Computed values

r2SCAN predicts that a Zn atom (bonded to 5 O; 2.91 Å from the defect) at interstitial H (charge -1; as a hydroxyl; nearest metals Ga at 2.7 Å, In at 2.8 Å, In at 2.8 Å, Zn at 2.9 Å and In at 2.9 Å) in amorphous-phase InGaZnO₄ (remark: not checked against measurements; a learned potential made the glass; it may ionize in a larger cell; metals trap two of the electrons, and in HSE06 such forms are almost never as stable as charge +1; without the cell's charged background, about 0.2 eV higher per unit of positive charge; with the core hole its sign may differ) has an initial-state Zn 1s core-level binding energy shift relative to the Zn average in the defect-free film of 0.06 eV and an initial-state Zn 1s core-level binding energy shift relative to the same atom in the defect-free structure of 0.13 eV.